First-principles data

NaLiSiS$_{3}$ in Cc, No. 9 was studied in DFT-r2SCAN, where its modulus of rigidity equals 15 GPa and its modulus of elasticity in tension equals 39.4 GPa.
LiBePO4 in Pna21 was studied in DFT-HSE06, where its calculated VBM–CBM gap equals 8.5 eV.
Within DFT-r2SCAN, CsRh$_{3}$S$_{6}$ in P$\bar{3}$1m, No. 162 (remark: the magnetic order is undecided) is found to have a net spin moment of 0.0 μB/atom.
anti-NiAs-type niobium(III) nitride was studied in DFT-r2SCAN, where its mass per unit volume equals 8.33 g/cm^3, its ΔE vs. competing phases equals 27 meV per atom, its cohesion energy equals 6.92 eV/atom and its DOS at E$_{F}$ equals 0.17 per eV per atom. Measurements on NbN (NaCl type, Fm-3m) find a cohesive energy of 7.405 eV per atom. Measurements on NbN (phase not stated) find a density of 8470 kg/m³, or 8.47 g/cm³.
Within HSE06+D3, CsAgSe in P6$_{3}$/mmc, No. 194 is found to have a calculated minimum direct band gap of 1.35 eV and a mass per unit volume of 5.80 g/cm^3.
Ti$_{2}$PbC MAX phase was studied in DFT-r2SCAN, where its E$_{f}$ equals -0.7 eV/atom.
Zr$_{2}$HIBr$_{5}$ in Pm, No. 6 was studied in r2SCAN, from the Fermi surface, where its mean plasma frequency equals 1.76 eV.
Within at 0 K, the Pockels tensor, PbCdOCl$_{2}$ in P2$_{1}$/c, No. 14 is found to have a max. clamped EO coefficient r$_{ij}$ of 0.00 pm/V, a maximum clamped electro-optic figure of merit n³r/ε (ε along the field) of 0.00 pm/V and a maximum n³r (clamped) of 0.00 pm/V.
Within HSE06+D3, dicalcium silicide (Ca$_{2}$Si) in P$\bar{3}$m1, No. 164 is found to have a calculated VBM–CBM gap of 0.0 eV. Experimentally, Ca2Si (Pnma) has a band gap of 0.9 eV (298 K, from conductivity slope or optical absorption edge, not stated which).
TiSi$_{5}$N$_{8}$ in I$\bar{4}$, No. 82 was studied in DFT-r2SCAN, where its E$_{f}$ equals -1.2 eV/atom.
Ce$_{2}$N$_{2}$Te in I4/mmm, No. 139 (temperature: 300) was studied in DFT-r2SCAN, where its phonon thermal conductivity κ$_{ph}$ in the direction where it is highest, from the Boltzmann equation with r2SCAN at room temperature equals 10.96 W/(m·K), its smallest principal value of the lattice thermal conductivity tensor at room temperature from the Boltzmann transport equation with r²SCAN equals 3.04 W/(m·K), its κ$_{L}$,max/κ$_{L}$,min at room temperature (r2SCAN, BTE) equals 3.61, its average lattice thermal conductivity κ$_{L}$ at room temperature without isotope scattering (Boltzmann transport equation, r2SCAN) equals 8.46 W/(m·K), its ⟨Γ/ω⟩ (phonon BTE, r2SCAN, 300 K) equals 1.5 % and its r2SCAN BTE coherent share of κ$_{lat}$ at room temperature equals 1 %.
Al$_{2}$SnAs$_{2}$ in Pnma, No. 62 was studied in HSE06+D3, where its calculated minimum direct band gap equals 0.63 eV, its mass per unit volume equals 4.42 g/cm^3 and its ΔE vs. competing phases equals 100 meV per atom.
CeRh$_{6}$Si$_{4}$ in P$\bar{6}$m2, No. 187 was studied in isotropic Eliashberg theory in PBEsol, where its isotropic Migdal–Eliashberg critical temperature equals 0.0 K.
NaMgSb in P6$_{3}$mc, No. 186 was studied in DFT-r2SCAN, where its calculated minimum direct band gap equals 1.45 eV.
MgMoAl$_{2}$ in I4/mmm, No. 139 was studied in DFT-r2SCAN, where its average volume per atom equals 16 Å^3/atom.
Within r2SCAN+rVV10, Cs$_{2}$ZnH$_{4}$ in Pnma, No. 62 is found to have an average volume per atom of 21 Å^3/atom.